First-principles data

| Compound | Symmetry | System | measured | Functional | Remark | Result |
|---|---|---|---|---|---|---|
| (11-20) Al2Au2MgBa surface | P-3m1 | 6.7 Å thin film | - | GGA-PBEsol | - | D(E) averaged from about 0.2 eV below to about 0.2 eV above EF 0.684 states/eV per atom |
| (100) Cu2SrAs2 surface | P4/nmm | 6.4 Å thin film | - | r²SCAN+SOC | - | D(E) averaged from about 0.2 eV below to about 0.2 eV above EF 0.447 states/eV per atom |
| (101) CuTiGeSi surface | P4/nmm | 10.0 Å thin film | - | HSE | - | D(E) averaged from about 0.2 eV below to about 0.2 eV above EF 0.423 states/eV per atom |
| Ni5Fe4 | - | thin (100)-oriented layer, ~11 Å slab cut parallel to the {110} planes of the cubic parent structure | - | GGA-PBEsol | - | D(E) averaged from about 0.2 eV below to about 0.2 eV above EF 1.092 states/eV per atom; spin polarization near the Fermi level -66.81 %; maximum atom-resolved spin moment 2.935 μ_B |
| Cr2As | P4/nmm | - | ordered moment = 0.4 μB (Cu2Sb type, for Cr, site M(I)) | PBEsol+SOC | doubtful | D(E) averaged from about 0.2 eV below to about 0.2 eV above EF 0.699 states/eV per atom; maximum atom-resolved spin moment 1.424 μ_B; maximum on-site orbital magnetic moment (absolute value) 0.006 μ_B |
| FePd2Cu | I4/mmm | - | - | GGA-PBEsol | - | D(E) averaged from about 0.2 eV below to about 0.2 eV above EF 0.467 states/eV per atom; average band velocity magnitude at EF 4.716 10⁵ m/s; spin polarization near the Fermi level -44.81 %; Voigt–Reuss–Hill shear modulus 75.35 GPa; modulus of elasticity (Hill average) 199.8 GPa; elastic stiffness constant C11 260.3 GPa |
| ReWSe4 | Pmmn | nanosheet, N = 3 layers | - | optB86b-vdW | - | D(E) averaged from about 0.2 eV below to about 0.2 eV above EF 0.430 states/eV per atom |
| NiPd2VGe2 | P-4m2 | - | - | HSE | - | D(E) averaged from about 0.2 eV below to about 0.2 eV above EF 0.349 states/eV per atom; spin polarization near the Fermi level -18.45 %; maximum atom-resolved spin moment 2.248 μ_B |